Calculated properties

According to LAK on r2SCAN+rVV10 geometries, Nb-doped 2H-WSe2 (P63/mmc) with 4.17% of W sites substituted (6.7×10²⁰ cm⁻³) (ordered uncharged dopants in a bulk layered crystal, r2SCAN+rVV10-optimized lattice of the undoped material, spin-orbit effects ignored) (remark: not checked against measurements) has an energy of the conduction valley at 0.25 of the way from K to H relative to the band edge (undoped host) of 0.262 eV, a change on doping in the energy of the conduction valley at 0.25 of the way from K to H relative to the band edge of 0.024 eV, a depth of the valence valley at K below the valence band edge (undoped host) of 0.222 eV and a change on doping in the depth of the valence valley at K below the valence band edge of -0.033 eV.